First-principles data

1. NiSi(001)/ferroelectric orthorhombic ZrO2(100): r2SCAN+rVV10 with HSE06 band edges (remark: this method failed a lab check: a barrier's change between two metals on one substrate) Schottky barrier height for electrons 1.15 eV, Schottky barrier height for holes 4.35 eV
2. AuGa/SiGe(110) Schottky contact: r2SCAN with HSE06 band edges (remark: this method failed its lab check) Schottky barrier height for electrons 0.88 eV, Schottky barrier height for holes 0.16 eV